We ran PBE+rVV10L on monoclinic ZrTi3S8 (space group P2/m) and found that its density of states within about 0.4 eV of the Fermi level is 0.185 states/eV per atom. When cotunnite-type BaH2(010) surface (4.1 Å slab) is calculated with DFT-PBE (remark: doubtful: it includes the strain energy of another functional's geometry), the surface energy is 0.39 J/m2. When monoclinic Sn4Ni3(110) surface (space group C2/m) (7.8 Å slab) is calculated with DFT-PBE, the surface energy is 1.01 J/m2. When Al4Sb2AsP (space group P-42m) is calculated with PBEsol+D3(BJ), the mean electron mass is 0.13 m_e. When a nanosheet of orthorhombic MoWSe4 (space group Pmmn) (1 layer thick) is calculated with HSE06@PBE, the electron affinity is 3.28 eV. When a neutral B vacancy in α-MoB2 (space group P6/mmm) (24-atom cell, B-rich) is calculated with DFT-PBEsol, the defect formation energy is -0.27 eV. We ran DFT-PBE on a neutral aluminum-site vacancy (V(Al)) in rhombohedral AlInO3 (space group R3c) (40 atoms per supercell) and found that its net spin moment of the cell is 3 μB and its largest spin moment on one atom is 0.315 μB. We ran revPBE on 1T-HfS2 (space group P-3m1) and found that its computed smallest direct gap is 1.901 eV. When orthorhombic Ga4PAs2Sb (space group Pmm2) is calculated with DFT-PBE (remark: doubtful), the hole mass (harmonic mean over directions) is 0.079 m_e. We ran revPBE on monoclinic TiGe2O6(001) surface (space group C2) (17.3 Å slab) and found that its electron affinity is 4.48 eV. When tantalum substituting for niobium (Ta(Nb)) in hexagonal NbHfN2 (space group P-6m2) (25% Ta doping) is calculated with DFT-PBE, the density of states within about 0.4 eV of the Fermi level is 0.359 states/eV per atom. When monoclinic Ga5AlNP2As3 (space group Cm) is calculated with DFT-r2SCAN, the density is 4.792 g/cm³, the mean distance to the nearest neighbour is 2.250 Å, the lattice constant a is 14.20 Å, the lattice constant b is 3.790 Å, the lattice constant c is 9.054 Å and the β of the conventional cell is 105.9 °. When the (11-20) surface of CaZrO3 (space group P3m1) (7.1 Å film) is calculated with LAK, the electron affinity is 0.91 eV. We ran DFT-r2SCAN on a neutral Pb vacancy (next to 4 Si) in Pb3Si2C (space group I-4m2) (30-atom cell) and found that its density of states within about 0.4 eV of the Fermi level is 0.230 states/eV per atom. When C substituting for F in silver subfluoride (Ag2F) (space group P-3m1) (25% C) is calculated with DFT (LDA) (remark: doubtful), the density of states within about 0.4 eV of the Fermi level is 0.385 states/eV per atom. When magnesium substituting for silver (Mg(Ag)) (next to 9 Ag, 1 Bi, 3 Sb and 1 Sr) in rhombohedral SrAg4SbBi (space group R3m) (site fraction 1/16) is calculated with PET-MAD-S 1.6 (machine-learned potential), the substitution energy is -0.77 eV. When monoclinic Ga3AlAs2Bi2 (space group Cm) is calculated with PET-MAD-S 1.6+D3(BJ) (machine-learned potential), the energy of formation is -0.19 eV/atom. When a nanosheet of monoclinic SnVS4 (space group C2/m) (1 layer thick) is calculated with DFT (LDA), the density of states within about 0.2 eV of the Fermi level is 0.460 states/eV per atom, the spin polarisation near the Fermi level is 62.46 % and the largest spin moment on one atom is 0.892 μB. When orthorhombic Na2KCl3(010) surface (space group Immm) (11.8 Å slab) is calculated with DFT-PBEsol, the ionization energy is 6.43 eV. When a nanosheet of monoclinic SnGeSeTe (space group Pm) (1 layer thick) is calculated with rev-vdW-DF2, the hole mass (harmonic mean over directions) is 0.144 m_e. We ran DFT-PBEsol on rhombohedral MnCdSSe(11-20) surface (space group R3m) (5.7 Å slab) (remark: not the ground state) and found that its surface energy is 0.69 J/m2. We ran SevenNet-0 (machine-learned potential) on fluorine substituting for oxygen (F(O)) (site 3 of 3) in orthorhombic TiO2 (space group C2221) (site fraction 1/24) and found that its substitution energy is 0.51 eV. We ran vdW-DF2 on a neutral tungsten antisite on the hafnium site (W(Hf)) in orthorhombic WHfO5 (space group Pmma) (28 atoms per supercell) (remark: doubtful: the moment doesn't fit the electron count, so bands are partly filled on this k-mesh) and found that its net spin moment of the cell is 0.909 μB and its largest spin moment on one atom is 0.240 μB. We ran DFT-PBE on rhombohedral AgCo(11-20) surface (space group R-3m) (6.8 Å slab) and found that its work function is 4.27 eV.